First-principles data

Formula; Symmetry; Case; Method; Remark; Result; observed
ferroelectric LiNbO3; R3c; -; r2SCAN; signs depend on the cell's orientation; "piezoelectric polarisation per unit strain, e15 3.73 C/m²; piezoelectric polarisation per unit strain, e22 2.47 C/m²; piezoelectric polarisation per unit strain, e31 0.42 C/m²; piezoelectric polarisation per unit strain, e33 1.72 C/m²"; piezoelectric coefficient e15 3.7 C/m² (single crystal), piezoelectric coefficient e31 0.23 C/m² (single crystal), piezoelectric coefficient e33 1.8 C/m² (single crystal, shock compression)
zircon-type terbium arsenate; -; electron transport; r2SCAN+SOC; -; peak thermoelectric power factor per relaxation time at 900 K for a thermopower magnitude of 100 μV/K or more 14 ×10¹⁰ W/(m K² s); -
BaGa2GeSe6; P1; at 600 K; r2SCAN+rVV10; -; "third-order anharmonic force in classically sampled thermal configurations as a percent of the harmonic force 25; percentage share of four-phonon interactions in the scattering of heat-conducting phonons 21; tunnelling contribution as a percentage of thermal conductivity 36"; -
Sr₂GdCu₂GaO₇; Ima2; -; r2SCAN; without LO-TO splitting; highest optical phonon frequency at Γ 678 cm^-1; -
MnFeB3; Cmcm; -; r2SCAN; -; "mean force-constant self-term for Mn 177 N/m; mean force-constant self-term for Fe 210 N/m; mean force-constant self-term for B 257 N/m"; -
Sn3As4; P-43m; -; HSE06+SOC; -; "intrinsic Seebeck coefficient at 600 K -346 μV/K; intrinsic Seebeck coefficient at 900 K -220 μV/K"; -
Zr₂CSb; P6₃/mmc; -; PBEsol+SOC; -; "superconducting gap parameter Δ 0.19 meV; relative width of the superconducting gap distribution 53 %; London penetration depth λ_L 49 nm; coherence length ξ 420 nm; renormalized Sommerfeld coefficient γ_0(1 + λ_ep) 7.2 mJ/(K² mol of formula units); total DOS at the Fermi level (both spins) 0.51 per eV per atom"; -
zinc selenide (ZnSe); R3m; mobile holes (h⁺); r2SCAN+SOC; -; "thermopower S with 1e+18 carriers/cm³ at 900 K 659 μV/K; thermopower S with 1e+19 carriers/cm³ at 900 K 461 μV/K; thermopower S with 1e+20 carriers/cm³ at 900 K 269 μV/K; thermopower S with 1e+21 carriers/cm³ at 900 K 113 μV/K"; -
Ba₂FeSbS₅; Pnma; -; r2SCAN+rVV10; -; net magnetic moment μ 0.0 μB/atom; -
Tl₂Pt₂O₇; Fd3̄m; -; HSE06+SOC; -; undoped electrical conductivity over relaxation time at 900 K 0.00012 ×10¹⁸ per Ω m s; -
Tl₃TaS₄; I4̄3m; -; r2SCAN+rVV10; has imaginary modes; "most imaginary phonon frequency -7 cm^-1; ω_max 429 cm^-1"; -
dicopper tin trisulfide (Cu₂SnS₃); Cmc2₁; mobile holes (h⁺); r2SCAN+SOC; The undoped crystal's own electrons and holes change the coefficient by 10 μV/K or more up to 10¹⁹ per cm³ at 300 K, up to 10²⁰ at 600 K and up to 10²⁰ at 900 K, and the second set's often at heavier doping and lower temperature too. Those values, of which some even have their sign reversed, hang on the gap, and on giving electrons and holes the same relaxation time. r2SCAN usually makes a gap too narrow. HSE06 gives these bands a gap of 0.70 eV; "thermopower S with 1e+18 carriers/cm³ at 300 K -70 μV/K; thermopower S with 1e+19 carriers/cm³ at 300 K 138 μV/K; thermopower S with 1e+20 carriers/cm³ at 300 K 190 μV/K; thermopower S with 1e+21 carriers/cm³ at 300 K 83 μV/K"; -
TeSe; P1; -; r2SCAN; -; "fixed-lattice el-ph contribution to dE_g/dT at 300 K -0.32 meV/K; electron-phonon zero-point renormalization of the band gap (fixed lattice) -33 meV; explicit electron-phonon contribution to the E_g shift at 300 K (zero-point plus thermal) -108 meV"; -
Ba₃Al₂F₁₂; Pnnm; -; r2SCAN; -; "Ba a-axis RMS displacement at 298 K 0.097 Å; rms displacement of Ba along the b axis at 298 K 0.091 Å; u_rms of Ba along c at 298 K 0.095 Å; Al a-axis RMS displacement at 298 K 0.080 Å; rms displacement of Al along the b axis at 298 K 0.087 Å; u_rms of Al along c at 298 K 0.074 Å"; -
AgBiP₂S₆; P1̄; T = 300 K; r2SCAN+rVV10; -; "phonon thermal conductivity 0.82 W/(m·K); lattice thermal conductivity without isotope scattering 0.82 W/(m·K); lattice thermal conductivity at a grain size of 100 nm 0.61 W/(m·K); phononic thermal diffusivity 0.50 mm²/s; isochoric heat capacity per unit volume 1.64 MJ/(m³ K); anharmonic phonon line width in % of frequency (heat-capacity-weighted average) 5.1"; -
Ag₂AlBO₄; I4̄; T = 600 K; r2SCAN; -; "κ_ph ∥ a 1.7 W/(m·K); b-direction phonon thermal conductivity k_ph 1.7 W/(m·K); lattice part of the thermal conductivity along c 1.6 W/(m·K)"; -
Y₆TeO₁₂; R3̄; T = 300 K; r2SCAN; -; "50% thermal conductivity accumulation frequency 70 cm^-1; 90% thermal conductivity accumulation frequency 156 cm^-1"; -
magnesium aluminate (MgAl₂O₄); P3m1; T = 300 K; r2SCAN; -; "third-order anharmonic force in classically sampled thermal configurations as a percent of the harmonic force 12; percentage share of four-phonon interactions in the scattering of heat-conducting phonons 2"; -
ordered Mg₀.₅Zn₀.₅Se; I4̄2d; -; r2SCAN+rVV10; -; "pressure shift rate of the highest-frequency vibrational mode 7.0 cm-1/GPa; mode Grüneisen parameter γ of the highest optical phonon 1.38; γ_min for phonon modes with ω ≥ 50 cm-1 -1.6; B 59 GPa"; -
Li₂PtH₂; Immm; -; HSE06+SOC; -; "intrinsic Seebeck coefficient at 300 K 5 μV/K; intrinsic Seebeck coefficient at 600 K 11 μV/K; intrinsic Seebeck coefficient at 900 K 15 μV/K"; -
Ag3NbSe2S2; Cmm2; -; r2SCAN+rVV10; -; "Ag RMS displacement per axis at 0 K 0.053 Å; Nb RMS displacement per axis at 0 K 0.037 Å; Se RMS displacement per axis at 0 K 0.047 Å; S RMS displacement per axis at 0 K 0.055 Å"; -
Ca₄SnS₅; I4; -; r2SCAN+SOC; -; S (undoped, τ ∝ 1/DOS, 900 K) -34 μV/K; -
MgAl₂Te₄; I4̄2m; T = 600 K; r2SCAN+rVV10; -; "κ_ph ∥ a 4.3 W/(m·K); b-direction phonon thermal conductivity k_ph 4.3 W/(m·K); lattice part of the thermal conductivity along c 1.9 W/(m·K)"; -
HgBeS₂; Pmn2₁; -; r2SCAN; -; "largest longitudinal piezoelectric stress constant 0.34 C/m²; piezoelectric coefficient d_33 maximized over crystal orientation 4.6 pC/N; highest shear-mode piezoelectric charge coefficient 11.4 pC/N; hydrostatic charge coefficient d_h (absolute value) 2.2 pC/N; effective g_33 along the optimum direction 39.9 mV m/N; highest electromechanical coupling constant K² (thickness mode) 0.7 %"; -
strontium nitride bromide (Sr₂NBr); R3̄m; electron transport; HSE06+SOC; -; "thermopower S with 1e+18 carriers/cm³ at 900 K -665 μV/K; thermopower S with 1e+19 carriers/cm³ at 900 K -468 μV/K; thermopower S with 1e+20 carriers/cm³ at 900 K -275 μV/K; thermopower S with 1e+21 carriers/cm³ at 900 K -111 μV/K"; -
zinc-blende InP; F-43m; -; r2SCAN; -; "orientationally averaged static dielectric constant ε(0) 12.5; mean polar optical phonon energy 42 meV; ⟨ħω_ph⟩ 26 meV"; static permittivity 12.61 (zincblende, infrared reflectance oscillator fit)
MgGa; I4₁/a; -; r2SCAN; -; "superconducting gap parameter Δ 0.15 meV; relative width of the superconducting gap distribution 19 %; London penetration depth λ_L 48 nm; coherence length ξ 710 nm; renormalized Sommerfeld coefficient γ_0(1 + λ_ep) 2.1 mJ/(K² mol of formula units); total DOS at the Fermi level (both spins) 0.29 per eV per atom"; -
Mg30MnFeO32; Pmmm; at 300 K; r2SCAN+U; -; "frequency ω at which the normalized cumulative κ_L of 100 nm grains reaches 50% 156 cm^-1; frequency ω at which the normalized cumulative κ_L of 100 nm grains reaches 90% 385 cm^-1"; -
Mn₃Pt; P4̄m2; T = 600 K; r2SCAN; -; "third-order anharmonic force in classically sampled thermal configurations as a percent of the harmonic force 23; percentage share of four-phonon interactions in the scattering of heat-conducting phonons 11; tunnelling contribution as a percentage of thermal conductivity 7"; -
CuCd₂GaS₄; Cm; mobile holes (h⁺); HSE06+SOC; -; "maximum S²σ/τ at 300 K 10 ×10¹⁰ W/(m K² s); maximum S²σ/τ at 600 K 23 ×10¹⁰ W/(m K² s); maximum S²σ/τ at 900 K 36 ×10¹⁰ W/(m K² s)"; -
CaZnAs; C2/m; mobile holes (h⁺); HSE06+SOC; -; "thermopower S with 1e+18 carriers/cm³ at 900 K 290 μV/K; thermopower S with 1e+19 carriers/cm³ at 900 K 406 μV/K; thermopower S with 1e+20 carriers/cm³ at 900 K 224 μV/K; thermopower S with 1e+21 carriers/cm³ at 900 K 77 μV/K"; -
CuHg₂AlS₄; I4̄; T = 300 K; r2SCAN; -; "κ_ph ∥ a 0.97 W/(m·K); b-direction phonon thermal conductivity k_ph 0.97 W/(m·K); lattice part of the thermal conductivity along c 0.86 W/(m·K)"; -